Computed values

According to DFT-PBEsol, K2TlNbO4 (space group I-42m) has a lowest optical phonon at the zone centre (negative if imaginary) of -59.12 cm⁻¹, a mean electronic relative permittivity of 3.592, a long-wavelength refractive index (mean over directions) of 1.895 and a birefringence (extraordinary less ordinary index) of 0.159. According to DFT-PBEsol, K2Ga2As3 (space group P2_1/c) has a lowest optical phonon at the zone centre (negative if imaginary) of 27.41 cm⁻¹.